LDA gives B substituting for C in Si3C [R3m] (6.25% B) a DOS near E_F (about ±0.4 eV) of 0.207 states/eV per atom.
r2SCAN gives Hf6ZrTiC2N6 [Pm] a DOS near E_F (about ±0.4 eV) of 0.297 states/eV per atom.
WC gives rhombohedral HfZr₄CN₄ [No. 160] a DOS near E_F (about ±0.4 eV) of 0.300 states/eV per atom.
LDA predicts that Nb2W2Se5Te3 [P3m1] has a DOS near E_F (about ±0.4 eV) of 0.428 states/eV per atom.
PBEsol predicts that neutral vanadium on the Ti site in tetragonal TiVO₄ [No. 113] (24-atom cell) has a DOS near E_F (about ±0.4 eV) of 0.400 states/eV per atom, a spin polarization around the Fermi energy of 78.71 %, a total spin magnetic moment of the cell of 5 Bohr magnetons and a largest local magnetic moment (spin contribution) of 0.840 Bohr magnetons.
RPBE predicts that a neutral Nb vacancy (next to 3 C and 3 N) in Nb2WCN2 [P3m1] (24-atom cell) has a DOS near E_F (about ±0.4 eV) of 0.220 states/eV per atom.
PBEsol gives neutral Ru on the Ir site (next to 7 Al and 1 Ru) in trigonal MoRu₂Ir₂Al₄ [No. 156] (36-atom cell) a DOS near E_F (about ±0.4 eV) of 0.740 states/eV per atom.
r2SCAN gives a neutral Ge-on-Pd antisite in Pt3PdGe2Si2 [Pm] (32-atom cell) a DOS near E_F (about ±0.4 eV) of 0.286 states/eV per atom.
r2SCAN gives orthorhombic Lu₂AlGaB₈ [No. 38] a DOS near E_F (about ±0.4 eV) of 0.121 states/eV per atom.
PBE predicts that A15 Mo₃Pt [No. 223] has a DOS near E_F (about ±0.4 eV) of 0.926 states/eV per atom.
MS2 gives tetragonal Mn₂PtNi₅ [No. 123] a DOS near E_F (about ±0.4 eV) of 0.597 states/eV per atom, a spin polarization around the Fermi energy of -3.54 % and a largest local magnetic moment (spin contribution) of 3.555 Bohr magnetons.
SCAN predicts that tetragonal TaCo₂Ag [No. 123] has a DOS near E_F (about ±0.4 eV) of 0.373 states/eV per atom.
PBE+D3(BJ) predicts that substitutional Te on the As site in pyrite-type SiAs₂ (1 in 16) has a DOS near E_F (about ±0.4 eV) of 0.225 states/eV per atom.
LDA gives substitutional Te on the As site in trigonal In₃NPAs [No. 156] (1 in 9) a DOS near E_F (about ±0.4 eV) of 0.110 states/eV per atom.
r2SCAN gives substitutional B on the N site (site 1 of 6) in monoclinic ordered Hf₀.₅Zr₀.₅N [No. 6] (1 in 12) a DOS near E_F (about ±0.4 eV) of 0.288 states/eV per atom.
PBE+D3(BJ) predicts that substitutional As on the Te site in trigonal Hf₃Se₄Te₂ [No. 164] (1 in 8) has a DOS near E_F (about ±0.4 eV) of 0.216 states/eV per atom.
PBEsol gives monoclinic TiTaGeSi₃ [No. 5] a DOS near E_F (about ±0.4 eV) of 0.284 states/eV per atom.
PBE predicts that a neutral Mo vacancy (site 2 of 2) in trigonal W₂MoN₃ [No. 156] (48-atom cell) has a DOS near E_F (about ±0.4 eV) of 0.615 states/eV per atom.
PBE+D3(BJ) predicts that trigonal TaW₃S₄Se₄ [No. 156] has a DOS near E_F (about ±0.4 eV) of 0.193 states/eV per atom.
r2SCAN predicts that a neutral Ar interstitial defect in lautite (CuAsS) [No. 62] (24-atom cell) has a DOS near E_F (about ±0.4 eV) of 0.113 states/eV per atom.
PBEsol gives TiTa3O8 [P2/m] a DOS near E_F (about ±0.4 eV) of 0.446 states/eV per atom, a spin polarization around the Fermi energy of 13.50 % and a largest local magnetic moment (spin contribution) of 0.375 Bohr magnetons.
MS2 gives a freestanding sheet of TaMoS₄ a DOS near E_F (about ±0.4 eV) of 0.409 states/eV per atom.
PBEsol predicts that substitutional O on the N site (site 8 of 8) in trigonal ordered W₀.₂₅Mo₀.₇₅N [No. 156] (12.5% O) has a DOS near E_F (about ±0.4 eV) of 0.449 states/eV per atom.
r2SCAN predicts that a neutral Cl vacancy (site 4 of 6) in monoclinic ordered RuCl₁.₅Br₁.₅ [No. 6] (32-atom cell) (remark: doubtful) has a DOS near E_F (about ±0.4 eV) of 0.525 states/eV per atom.